Simulation summary

Compound & Symmetry & System & Method & Remark & Result \\
\hline
Pbcn Hf0.5Zr0.5O2 (110) slab in vacuum (4 cation layers) & - & indexed on a 5.0 × 5.7 × 5.2 Å cell, Hf and Zr in alternate planes, with 2 H2O taken up on each face per 39 Å² cell & one-shot HSE06 on r2SCAN+rVV10 orbitals and geometries & this method missed its lab check; sensitive to the arrangement of H; the k-mesh can miss a band edge & ionization energy (IE) from the bulk VBM to the mean vacuum level of the two faces 8.16 eV \\
orthorhombic YF3 & Pnma & C on Y's site, with the pure elements as reservoirs & HSE & a hybrid suits this metal reservoir poorly; not checked against measurements & defect formation enthalpy with the Fermi energy at midgap 15.18 eV; lowest-formation-energy charge state at midgap 1 e; formation energy at the VBM for charge state +1 10.07 eV; formation energy at the VBM for charge state -1 20.50 eV; formation energy at the VBM for charge state -2 26.79 eV; formation energy at the VBM for charge state -3 33.85 eV \\
rhombohedral AlLaO$_{3}$ & - & Bi at the Al position, total spin moment of 0 μB in the +2 charge state and 1 μB in the +1 charge state & HSE06 + one-dimensional multiphonon theory & one charge is never the lowest (negative U); such values missed their lab check badly, and real capture can be far faster & direct MPE hole capture cross section at 300 K (initial charge +1) 1.7e-22 cm²; direct MPE hole capture cross section at 150 K (initial charge +1) 2.1e-23 cm²; direct MPE hole capture cross section at 450 K (initial charge +1) 1.4e-21 cm²; hole capture coefficient C_p at 300 K by direct multiphonon capture, initial charge state +1 1.3e-15 cm³/s; thermal activation energy of σ_p near 300 K, hole capture by the defect in charge state +1 0.11 eV \\
Si-I & - & (Au_Si–S_Si) defect complex, net spin 1 μB at charge 0 and 0 μB at charge -1 & r²SCAN & such values missed their lab check & ħω_eff, charge state q = 0, along the 0/-1 configuration coordinate 16 meV; relaxation energy in charge state -1, from the equilibrium geometry of charge state 0 0.10 eV; electron–phonon coupling strength (Huang–Rhys factor) in charge state -1, from the geometry of charge state 0 6.6; ħω_eff, charge state q = -1, along the 0/-1 configuration coordinate 15 meV \\